Calculated properties

| formula | space group | system | functional | remark | mean outward relaxation of the nearest neighbours around the defect [angstrom] | maximum host-atom displacement Δr_max [angstrom] |
|---|---|---|---|---|---|---|
| tetragonal NbAu4Ag | P4/mmm, No. 123 | Vac_Ag^0, calculated in a cell of 24 atoms | r2SCAN | - | -0.035 | 0.052 |
| cubic Mn2FeSn | F-43m, No. 216 | Fe_Mn^0 (next to 4 Fe and 4 Mn), calculated in a cell of 32 atoms | PBEsol | doubtful | -0.019 | 0.037 |
| cubic PdSn2 | Fm-3m, No. 225 | Vac_Pd^0, calculated in a cell of 24 atoms | r2SCAN | - | -0.081 | 0.082 |
| MnPd5Bi | P4/mmm | neutral Pd vacancy (10-fold site), 28-atom cell | PBEsol | - | -0.038 | 0.075 |
| orthorhombic KHg2AlS4 | I222, No. 23 | Vac_K^0, calculated in a cell of 32 atoms | r2SCAN | - | 0.094 | 0.211 |
| MnFe3N4 | I-42m | neutral Mn-on-Fe antisite (site 2 of 2), 32-atom cell | r2SCAN | doubtful | 0.031 | 0.077 |
| monoclinic Si2CGe | Cm, No. 8 | Vac_Si^0 (site 8 of 8), calculated in a cell of 48 atoms | r2SCAN | - | 0.112 | 1.977 |
| orthorhombic Ba2Pd3AgIn4 | C222, No. 21 | Vac_Pd^0 (4-fold site), calculated in a cell of 30 atoms | r2SCAN | - | 0.023 | 0.144 |
| monoclinic In3GaN4 | Cm, No. 8 | Vac_N^0 (site 3 of 8), calculated in a cell of 32 atoms | r2SCAN | - | -0.024 | 0.324 |
| rhombohedral Ti6VMoC4 | R3m, No. 160 | Va_C^0 (next to 6 Ti), calculated in a cell of 24 atoms | r2SCAN | - | 0.024 | 0.107 |
| tetragonal CaZn2AlSi | I-4m2, No. 119 | Vac_Ca^0, calculated in a cell of 25 atoms | r2SCAN | - | -0.028 | 0.099 |
| Ge7Si4C | Cm | neutral Ge vacancy (site 6 of 7), 36-atom cell | r2SCAN | - | -0.347 | 0.512 |
| trigonal ZrTiNb2N4 | P3m1, No. 156 | Vac_Ti^0, calculated in a cell of 32 atoms | r2SCAN | - | 0.097 | 0.105 |
| orthorhombic Ga2Al2N3P | Cmm2, No. 35 | P_N^0 (site 2 of 2), calculated in a cell of 32 atoms | HSE06 | - | 0.305 | 0.313 |
| Ga3NPAs | P3m1 | neutral P vacancy (site 1 of 2), 48-atom cell | r2SCAN | - | -0.170 | 0.225 |
| orthorhombic ZrI2Cl | Amm2, No. 38 | I_Cl^0, calculated in a cell of 32 atoms | r2SCAN+D3(BJ) | - | -0.007 | 0.232 |